formula, space group, theory, result, measured
tripotassium hexafluorocobaltate (K3CoF6), "Cmmm, no. 65", r2SCAN+U, density 2.91 g/cm³; energy above competing phases 28 meV/atom, K3CoF6 (phase not stated): density 3.11 g/cm³
Mg2Ni3O8, C2/m, r2SCAN+U, density 4.68 g/cm³, -
ScCo3B2, P6/mmm, r2SCAN, density 6.68 g/cm³; energy above competing phases 9 meV/atom; cohesive energy 5.56 eV/atom; states at Fermi level 0.35 per eV per atom, -
MnF3, C2/c, r2SCAN+U, density 3.66 g/cm³; energy above competing phases -82 meV/atom, "density 3.701 g/cm³ (monoclinic, VF3 type, powder, 291 K, X-ray diffraction)"
OsOF3, "I4/m, no. 87", r2SCAN+rVV10, density 6.94 g/cm³; cohesive energy 4.54 eV/atom, -
cubic magnesium metasilicate perovskite, -, r2SCAN, density 3.93 g/cm³, MgSiO3 (phase not stated): density 3.192 g/cm³ (298 K)
silica sodalite (silicon dioxide), -, r2SCAN, density 1.68 g/cm³; cohesive energy 6.45 eV/atom, "SiO2 (amorphous, fused quartz): density 2200 kg/m³ (298 K); SiO2 (phase not stated): cohesive energy 1864.9 kJ/mol (enthalpy of atomisation at 298 K)"
SrFe2O4, I-4, r2SCAN+U, density 3.92 g/cm³; energy above competing phases 79 meV/atom, -
TlLaP2Se6, P21, r2SCAN+rVV10, density 5.42 g/cm³; cohesive energy 3.81 eV/atom, -
Pd3Fe, "I4/mmm, no. 139", r2SCAN, density 10.82 g/cm³; energy above competing phases 6 meV/atom; cohesive energy 4.39 eV/atom; states at Fermi level 0.46 per eV per atom, -
LiSi2BO6, "I-4, no. 82", r2SCAN, density 2.69 g/cm³; energy above competing phases 68 meV/atom; cohesive energy 6.19 eV/atom, -
B20 chromium monosilicide, -, r2SCAN, density 5.41 g/cm³; energy above competing phases 70 meV/atom; cohesive energy 4.25 eV/atom; states at Fermi level 0.58 per eV per atom, density 5.43 g/cm³ (pycnometry)
CrNiO3, "R3c, no. 161", r2SCAN+rVV10, density 5.70 g/cm³; energy above competing phases 11 meV/atom; cohesive energy 5.26 eV/atom; states at Fermi level 0.19 per eV per atom, -
Ba4Fe4O9, Cmm2, r2SCAN+U, density 5.78 g/cm³, -
BiCoTi, "F-43m, no. 216", r2SCAN, density 9.77 g/cm³; energy above competing phases 1 meV/atom; cohesive energy 4.17 eV/atom, -
ZrMgN2, "R-3m, no. 166", r2SCAN, density 5.21 g/cm³; energy above competing phases 12 meV/atom, -
rock salt manganese mononitride, "Fm-3m, no. 225", r2SCAN, density 6.23 g/cm³; energy above competing phases -97 meV/atom; cohesive energy 4.60 eV/atom; states at Fermi level 0.30 per eV per atom, -
vacancy-ordered double perovskite potassium hexachlorotitanate(IV), -, r2SCAN, density 2.38 g/cm³; energy above competing phases -66 meV/atom; cohesive energy 3.66 eV/atom, density 2.4 g/cm³ (298 K)
CuY3Li2Ge3, "Amm2, no. 38", r2SCAN, density 5.25 g/cm³; cohesive energy 4.24 eV/atom; states at Fermi level 0.055 per eV per atom, -
CrBSe3, "P63/m, no. 176", PBE, density 4.97 g/cm³; energy above competing phases 113 meV/atom; cohesive energy 3.88 eV/atom, -
LuGdO3, "R-3, no. 148", PBE, density 8.58 g/cm³; energy above competing phases 52 meV/atom; cohesive energy 6.89 eV/atom, -
Ga2IrLu, "Cmcm, no. 63", r2SCAN, density 11.99 g/cm³; energy above competing phases 8 meV/atom; cohesive energy 5.09 eV/atom; states at Fermi level 0.52 per eV per atom, -
EuIr2GeAs, P4/nmm, r2SCAN, density 12.29 g/cm³; cohesive energy 5.36 eV/atom; states at Fermi level 0.46 per eV per atom, -
Fe5AcAs3, "P21/m, no. 11", r2SCAN, density 7.83 g/cm³; energy above competing phases 119 meV/atom; cohesive energy 4.26 eV/atom; states at Fermi level 0.51 per eV per atom, -
KFeWO5, P321, r2SCAN+U, density 5.21 g/cm³; energy above competing phases 142 meV/atom, -
Cr4Zr3Ge4, "I4/mmm, no. 139", PBEsol, density 7.38 g/cm³; states at Fermi level 0.57 per eV per atom, -
ThCeN3, "C2/m, no. 12", r2SCAN, density 9.02 g/cm³; cohesive energy 6.41 eV/atom, -
PtMnO3, "R-3, no. 148", r2SCAN+U, density 8.64 g/cm³; energy above competing phases 103 meV/atom, -
Au2Ba3O4Br2, "I4/mmm, no. 139", rev-vdW-DF2, density 7.52 g/cm³; energy above competing phases 60 meV/atom; states at Fermi level 0.10 per eV per atom, -
orthorhombic perovskite cesium strontium chloride, -, PBE, density 2.97 g/cm³; energy above competing phases -18 meV/atom; cohesive energy 3.68 eV/atom, -
Be5Si5C6N2, "P3m1, no. 156", r2SCAN, density 3.04 g/cm³; energy above competing phases 96 meV/atom; cohesive energy 5.88 eV/atom, -
Nb2Ni4O9, "C2/c, no. 15", r2SCAN+U, density 5.87 g/cm³; energy above competing phases 75 meV/atom, -